1. Mo(C<sub>6</sub>H<sub>6</sub>)<sub>2</sub>(a) → Mo(C<sub>6</sub>H<sub>6</sub>)(a) + C<sub>6</sub>H<sub>6</sub>(a) at the Si-terminated Mo<sub>3</sub>Si(110) surface: optB88-vdW//rev-vdW-DF2 (remark: this method puts whole depositions too far uphill) energy of reaction with all species adsorbed separately -2.18 eV
2. clean NiAl(110) slab, N atom (bonded to H, and to 2 Al and Ni of the surface) of intact adsorbed NH, surface coverage 1.08 nm⁻²: PBEsol ΔSCF on r2SCAN+rVV10 geometries (remark: not checked against measurements) XPS chemical shift of N 1s vs. N bonded to 3 H in NH<sub>3</sub>(g) (adsorbate-free surface work function added) -3.71 eV
3. HfZrO4 in Pc, Co on Hf's site, an ordered alloy, in its lowest form at each charge: r2SCAN (remark: not checked against measurements) defect relaxation volume in charge state -1 at E<sub>F</sub> = E<sub>VBM</sub> -0.6 Å³, defect relaxation volume in charge state -1 at E<sub>F</sub> = E<sub>CBM</sub> -2.7 Å³
4. H/Si(100)-(2×1) at one H per dimer atom, reaction Si-H* + MoOF4 → Si-F* + MoHOF3, at a gas pressure of 10 Pa, in a 1.18 nm² simulation cell: transition-state theory on rev-vdW-DF2//r2SCAN+rVV10 (remark: this method missed its lab check on sticking probabilities; an electron probably moves on adsorption) log10 of the net turnover frequency in s⁻¹ at 150 °C, neglecting competing reactions -5.3, log10 of the net turnover frequency in s⁻¹ at 250 °C, neglecting competing reactions -4.2, log10 of the net turnover frequency in s⁻¹ at 350 °C, neglecting competing reactions -3.5, log10 of the net turnover frequency in s⁻¹ at 450 °C, neglecting competing reactions -2.9
5. [MoO<sub>3</sub>F(H<sub>2</sub>O)<sub>2</sub>]- (solvent: water), singlet octahedral complex: B3LYP-D4/C-PCM with 12 explicit outer waters average first-shell Mo–F distance 2.083 angstrom, average Mo–O(oxo) bond length 1.745 angstrom, Mo–water bond distance (avg.) 2.306 angstrom, number of hydrogen bonds accepted from the solute by outer-shell water molecules 4, number of H-bonds accepted by the solute from the outer waters 7
6. substitutional Al at a site 5.2 Å below the Rh(110) surface: rev-vdW-DF2 (remark: run without spin, though it may be magnetic) height h of Al above the top atoms of the bare surface -5.28 angstrom, Al offset from the lattice site 0.05 angstrom, shortest d(Al–Rh) 2.64 angstrom, Al Bader charge 1.97 e, maximum host-atom displacement Δr<sub>max</sub> 0.03 angstrom
7. isolated K⁰–Sr⁰ atom pair, lowest state found, impact parameter b = 0, vs. E<sub>cm</sub>: scalar-relativistic r2SCAN (remark: not checked against measurements) distance of closest approach r<sub>0</sub> at E = 1000 eV 0.549 angstrom, distance of closest approach r<sub>0</sub> at E = 3000 eV 0.3766 angstrom
8. perovskite compound LaAlO<sub>3</sub>, pseudomorphic (111) layer, equibiaxial strain +2%, crystal symmetry R-3c: PBEsol (remark: not checked against measurements) lowest Γ-point optical phonon frequency (20-atom cell, no LO-TO splitting) 68 1/cm, frequency of the highest zone-center optical mode (20 atoms per cell, no LO/TO splitting) 717 1/cm
9. wurtzite GaN in P63mc, Na on Ga's site, charge -1, spin 1/2, about Cs symmetry, nucleus: Ga with 4 N at 1.93 to 1.94 Å, 1.94 Å from the atom with the most spin, mean of 2 alike: PBEsol on HSE06 geometries ⁶⁹Ga quadrupole coupling constant 10.9 MHz, local spin population from Voronoi analysis -0.002 electrons
10. gas-phase dissociative ionization e⁻ + Zr(OEt) → Zr + OEt⁺ (rearranged) + 2 e⁻: ωB97M-V//ωB97X-D3(BJ) (remark: not checked against measurements; an atom's spin-orbit lowering may be too small) reaction threshold energy from thermochemistry at 0 K 10.99 eV
11. B4 ZnO, Sn–vacancy defect pair (Sn<sub>Zn</sub>–v<sub>Zn</sub>), charge +1, spin 1/2, about C1 symmetry, nucleus: Zn with 4 O at 1.94 to 2.00 Å, 2.0 Å from the atom with the most spin: PBEsol on HSE06 geometries (remark: the isotropic part lacks core polarization) isotropic hyperfine coupling constant of ⁶⁷Zn -14.5 MHz, b(⁶⁷Zn) (hyperfine convention A∥ = a + 2b) -2.31 MHz
12. gas-phase reaction AlH2(SMe) → AlH2 + SMe: r2SCAN-D4//PBE0-D3(BJ) (remark: not checked against measurements) ΔH<sub>diss</sub>(298 K) of the bond 365.2 kJ/mol
13. amorphous InGaZnO4 (cooled at 3 K/ps), O atom (bonded to 1 In, 1 Ga and 2 Zn at 1.81 to 2.19 Å), defect-free, quenched sample 8: LAK on r2SCAN geometries (remark: such values missed their lab check; a learned potential made the glass; the sign means little, as η is near 1) ¹⁷O QCC (C_Q) 2.53 MHz
14. gas-phase reaction GeMe3(NHtBu) → GeMe3(NH2) + Me2C=CH2: transition-state theory on CCSD(T)//PBE0-D3(BJ) (remark: not checked against measurements) log10 of the first-order rate coefficient at the high-pressure limit, in s⁻¹, at 200 °C -17.6, log10 of the first-order rate coefficient at the high-pressure limit, in s⁻¹, at 300 °C -12.2, log10 of the first-order rate coefficient at the high-pressure limit, in s⁻¹, at 400 °C -8.4
15. hexagonal La<sub>2</sub>O<sub>3</sub>, Ag replacing La, μ<sub>i</sub> = μ<sub>i</sub>(pure element) for every species: rev-vdW-DF2 with HSE06 band edges (remark: not checked against measurements) defect formation enthalpy with the Fermi energy at midgap 7.48 eV, favored charge state for the Fermi level at the gap center -2 e
16. dissociation step CH<sub>3</sub>C(C)CH<sub>2</sub>(ad) → CH<sub>2</sub>CC(ad) + CH<sub>3</sub>(ad) on β-Mo<sub>2</sub>N(001) with mixed Mo/N termination: optB88-vdW//rev-vdW-DF2 (remark: the same calculation in rev-vdW-DF2 missed its lab check) transition-state energy relative to the adsorbed reactant 0.99 eV
17. the gas-phase dissociation B(CH2tBu)Cl2 → BCl2 + CH2tBu: B2GP-PLYP-D3(BJ)//ωB97X-D3(BJ) (remark: not checked against measurements) bond dissociation energy at 0 K 4.33 eV
18. one In atom on free-standing monolayer 1T-PtSe2 with two Se vacancies, one in each face and as close as they can be, where it lands, in a periodic sheet of 46 atoms: HSE06+rVV10 on r2SCAN+rVV10 geometries highest occupied molecular orbital (HOMO) energy with respect to the vacuum on the atom's side of the sheet -5.56 eV, LUMO level, with the atom-side vacuum level as zero -4.57 eV
19. gas-phase dissociation NHiPr⁻ → NiPr⁻ + H, parent molecule: isopropylaminyl radical: ωB97M-V//ωB97X-D3(BJ) (remark: not checked against measurements) ΔE<sub>diss</sub>(0 K) 4.06 eV
20. amorphous Si<sub>3</sub>N<sub>4</sub> with surface densities of 4.3 NH<sub>2</sub> and 4.3 NH per nm², reaction BuCCH → C6H10* (in which the surface's Si-N bond parts; BuCCH = 1-hexyne), lateral cell area: 1.16 nm²: optB88-vdW//r2SCAN+rVV10 (remark: not checked against measurements; its edge-sharing tetrahedra may be unusually reactive; one patch of a glass that a learned potential made; the slab has a lower form) adsorbed-product state energy with respect to the isolated reactants -1.76 eV
21. F_O in a stack of (010)-oriented m-HfO<sub>2</sub> between (001)-oriented TiN electrodes with an O excess of 3.7 nm⁻², in monoclinic HfO<sub>2</sub>, 10.0 Å from the outermost electrode layer at interface 1, site with 3 Hf nearest neighbours, areal density 9.4×10¹³ cm⁻²: HSE06 (remark: one site in one model) formal charge state of the defect at the electrode's E<sub>F</sub> 1 e, Bader electrons gained by the electrode from the defect 0.58, closest-neighbor bond length of the F atom, to Hf 2.16 angstrom, Q<sub>Bader</sub>(F) -0.82 e
22. CrB-type NbB: HSE06 (remark: not checked against measurements) total Fermi surface area, summed over both spins 21.0 Å⁻², Fermi velocity averaged over the Fermi surface 7.89 ×10⁵ m/s, Fermi-level DOS per atom 0.199 states/(eV atom)
23. single Mo adatom on W(110) covered by one pseudomorphic Pd layer: r2SCAN+rVV10 (remark: not checked against measurements; functionals disagree on its spin; the added element's arrangement is assumed) hopping diffusion barrier E<sub>hop</sub> along the lowest-barrier direction 0.250 eV
24. O⁺ fragment ion production via e⁻ + AsOI<sub>2</sub> → AsI<sub>2</sub> + O⁺ + 2e⁻ in the gas phase: PBE0-D3(BJ)//ωB97X-D3(BJ) (remark: not checked against measurements) reaction threshold energy from thermochemistry at 0 K 17.21 eV